Hf<sub>3</sub>ZrSe<sub>7</sub>Te (P3m1, no. 156) was studied in revTPSS, where its density of electronic states g(E) within roughly 0.4 eV on either side of the Fermi level equals 0.183 states/eV per atom.
Within GGA-PBEsol, NbRhNi<sub>4</sub> (F-43m, no. 216) is found to have a density of electronic states g(E) within roughly 0.4 eV on either side of the Fermi level of 1.183 states/eV per atom.
Pb substituting for Hf in HfZrN2 (P-6m2) (1 in 9) was studied in r2SCAN meta-GGA, where its density of electronic states g(E) within roughly 0.4 eV on either side of the Fermi level equals 0.246 states/eV per atom.
Within HSE06 hybrid DFT, Li at the Mo position in TaMoN (P4/nmm, no. 129) (x_Li = 12.5%) is found to have a density of electronic states g(E) within roughly 0.4 eV on either side of the Fermi level of 0.258 states/eV per atom.
Within r2SCAN meta-GGA, La4AlIn3O4 (I4mm) is found to have a density of electronic states g(E) within roughly 0.4 eV on either side of the Fermi level of 0.411 states/eV per atom and an enthalpy of mixing ΔH<sub>mix</sub> from the P4/nmm end members LaInO and LaAlO of 2.307 meV/atom.
Within rVV10, cubic Laves phase NbCr<sub>2</sub> is found to have a density of electronic states g(E) within roughly 0.4 eV on either side of the Fermi level of 1.153 states/eV per atom.
Within HSE12s, Ti<sub>8</sub>CuNi<sub>2</sub>Pt (I4/mmm, no. 139) is found to have a density of electronic states g(E) within roughly 0.4 eV on either side of the Fermi level of 0.584 states/eV per atom and an enthalpy of mixing ΔH<sub>mix</sub> from the P4/mmm end members Ti<sub>4</sub>NiPt and Ti<sub>4</sub>CuNi of -9.803 meV/atom.
A neutral Al vacancy (12-fold site) in Mo3Co2PtAl2 (Pm) (32-atom cell) was studied in r2SCAN meta-GGA, where its density of electronic states g(E) within roughly 0.4 eV on either side of the Fermi level equals 0.682 states/eV per atom, its electron spin polarization in an energy window around E<sub>F</sub> equals -14.83 %, its net spin magnetic moment per cell equals 14.8 μ_B and its largest local magnetic moment (spin contribution) equals 1.881 μ_B.